Simulation summary

| crystal | method | shortest distance across the interface [Å] | interfacial dipole energy [eV] |
|---|---|---|---|
| film of monoclinic Ta2Se3(10-1) on orthorhombic Sr2PdO3(001) | r²SCAN+rVV10 | 3.07 | 1.57 |